Q: What does rev-vdW-DF2 give for AlInS3 (R3m)?
A: The electron effective mass m* is 0.20 m_e.

Q: What does r2SCAN+rVV10 give for BiGa₂Mg₅ (#139) (+1.6% biaxial strain in the (001) plane, other dimensions held)?
A: The calculated bandgap is 0.00 eV.

Task: estimate the r²SCAN result for Ag₂MnPt (#123) (at 2.5 GPa).
Answer: net magnetization 1.19 μB per atom

Q: What does PBEsol give for Au₆In₂SbSn (#187)?
A: The calculated bandgap is 0.00 eV.

Task: estimate the LDA result for fcc Ar (#225).
Answer: cell volume per atom 29.8 A^3/atom

Q: What does EAM (force field) give for AlCo₂Cu₄ (#12) (remark: doubtful: it relaxed to a cell whose proportions differ from the given one's by over 8%)?
A: The cell volume per atom is 12.3 A^3/atom.

Task: estimate the r²SCAN result for BiO₄Sb (#36).
Answer: direction-averaged hole mass mh (harmonic mean) 1.756 m_e, polycrystalline shear modulus in the Voigt-Reuss-Hill approximation 47.92 GPa, aggregate Young's modulus Y (VRH) 126.8 GPa, ν_VRH 0.323 and polycrystalline longitudinal sound velocity 4.725 km s⁻¹

Q: What does r²SCAN give for Al₅NbNi₂ (#139)?
A: The unit-cell edge length a is 3.946 angstrom, the unit-cell parameter c is 14.18 angstrom, the mass per unit volume is 5.194 g/cc and the average distance from each atom to its closest neighbor is 2.492 angstrom.